With DFT-r2SCAN, we obtain for a stack with a mixed oxide of polonium (50%) and yttrium (50%) between amorphous SiO2 and amorphous HfO2 (remark: a learned potential made the glass) an increase in stack thickness of 2.87 Å and a ΔE per cation vs. crystalline oxide of -0.121 eV. With DFT-r2SCAN, we obtain for a stack with a mixed oxide of tantalum (75%) and dysprosium (25%) between amorphous SiO2 and amorphous HfO2 (remark: a learned potential made the glass) an increase in stack thickness of 3.14 Å and a ΔE per cation vs. crystalline oxide of 0.031 eV. Calculations on a stack with a mixed oxide of phosphorus (75%) and tantalum (25%) between amorphous SiO2 and amorphous HfO2 with DFT-r2SCAN (remark: a learned potential made the glass) yield an increase in stack thickness of 3.77 Å and a ΔE per cation vs. crystalline oxide of -0.506 eV. With DFT-r2SCAN, we obtain for a stack with a mixed oxide of beryllium (50%) and zirconium (50%) between amorphous SiO2 and amorphous HfO2 (remark: a learned potential made the glass) an increase in stack thickness of 1.89 Å and a ΔE per cation vs. crystalline oxide of 0.390 eV. Calculations on a stack with a mixed oxide of holmium (75%) and scandium (25%) between amorphous SiO2 and amorphous HfO2 with DFT-r2SCAN (remark: a learned potential made the glass) yield an increase in stack thickness of 2.36 Å and a ΔE per cation vs. crystalline oxide of 0.040 eV. With DFT-r2SCAN, we obtain for a stack with a mixed oxide of magnesium (75%) and lanthanum (25%) between amorphous SiO2 and amorphous HfO2 (remark: a learned potential made the glass) an increase in stack thickness of 1.83 Å and a ΔE per cation vs. crystalline oxide of -0.135 eV. Calculations on a stack with a mixed oxide of titanium (75%) and neodymium (25%) between amorphous SiO2 and amorphous HfO2 with DFT-r2SCAN (remark: a learned potential made the glass) yield an increase in stack thickness of 2.51 Å and a ΔE per cation vs. crystalline oxide of -0.063 eV. Calculations on a stack with a mixed oxide of aluminum (75%) and holmium (25%) between amorphous SiO2 and amorphous HfO2 with DFT-r2SCAN (remark: a learned potential made the glass) yield an increase in stack thickness of 2.10 Å and a ΔE per cation vs. crystalline oxide of 0.302 eV. With DFT-r2SCAN, we obtain for a stack with a mixed oxide of magnesium (75%) and strontium (25%) between amorphous SiO2 and amorphous HfO2 (remark: a learned potential made the glass) an increase in stack thickness of 1.72 Å and a ΔE per cation vs. crystalline oxide of -0.273 eV. Calculations on amorphous SiO2/HfO2 with a dipole layer of Cs oxide with DFT-r2SCAN (remark: a learned potential made the glass) yield an increase in stack thickness of 3.97 Å and a ΔE per cation vs. crystalline oxide of -1.59 eV. With DFT-r2SCAN, we obtain for amorphous SiO2/HfO2 with an oxide layer of 50% Ga and 50% Sn (remark: a learned potential made the glass) an increase in stack thickness of 2.43 Å and a ΔE per cation vs. crystalline oxide of 0.567 eV. Calculations on a stack with a mixed oxide of lanthanum (75%) and gallium (25%) between amorphous SiO2 and amorphous HfO2 with DFT-r2SCAN (remark: a learned potential made the glass) yield an increase in stack thickness of 2.72 Å and a ΔE per cation vs. crystalline oxide of -0.411 eV.